DFT results

According to r²SCAN on r²SCAN+rVV10 geometries, a Br atom (bonded to Zr, and to Cu of the surface; one of 2 alike) of intact adsorbed ZrBr4 on clean Cu(111) surface (adsorbed at an areal density of 1.14/nm²) has a ground-state q_Bader(Br) of -0.56 e, a Bader charge on core-ionised Br, counting the hole's positive charge of 0.00 e and a Bader electron gain ΔN of the adsorbate in response to core ionization (overestimates the transferred charge) of 0.66. According to r²SCAN on r²SCAN+rVV10 geometries, a Br atom (bonded to Si and Co of the surface) of adsorbed atomic Br on (111)-oriented CoSi₂ with a bare surface ending in the atomic planes Si, Co, Si (adsorbed at an areal density of 0.91/nm²) has a ground-state q_Bader(Br) of -0.53 e, a Bader charge on core-ionised Br, counting the hole's positive charge of -0.02 e and a Bader electron gain ΔN of the adsorbate in response to core ionization (overestimates the transferred charge) of 0.49. According to r²SCAN on r²SCAN+rVV10 geometries, a Br atom (bonded to Si; Br-Si 2.40 Å; one of 2 alike) of intact adsorbed SiBr4 on amorphous Al₂O₃ with 7.2 OH groups/nm² (adsorbed at an areal density of 0.90/nm²) (remark: one small patch, and a learned potential made the glass; the surface is metastable, as it has a lower form; at best metastable, as a reacted form is lower) has a ground-state q_Bader(Br) of -0.67 e, a Bader charge on core-ionised Br, counting the hole's positive charge of 0.06 e, a Bader electron gain ΔN of the adsorbate in response to core ionization (overestimates the transferred charge) of 0.10 and a max–min spread in initial-state Br 3d5/2 chemical shifts among like atoms of 0.23 eV. According to r²SCAN on r²SCAN+rVV10 geometries, a Br atom (bonded to Hf; accepting an H bond from O; one of 4 alike) of intact adsorbed HfBr4 on amorphous SiO2 with 4.1 OH per nm² (coverage 0.69 per nm²) (remark: one small patch, and a learned potential made the glass; the surface is metastable, as it has a lower form) has a ground-state q_Bader(Br) of -0.62 e, a Bader charge on core-ionised Br, counting the hole's positive charge of 0.08 e, a Bader electron gain ΔN of the adsorbate in response to core ionization (overestimates the transferred charge) of 0.11 and a max–min spread in initial-state Br 3d5/2 chemical shifts among like atoms of 0.11 eV. At the r²SCAN level, Br at an interstitial site in Rh in Fm3̄m, #225 (Br at its preferred site, with 6 Rh in its coordination shell) shows a QTAIM atomic charge q(Br) of -0.02 e and a Bader atomic volume of bromine of 12.2 Å3. At the r²SCAN level, vacancy-trapped bromine in Mo in Im3̄m, #229 (Br in 14-fold Mo coordination) shows a QTAIM atomic charge q(Br) of -0.71 e and a Bader atomic volume of bromine of 17.3 Å3.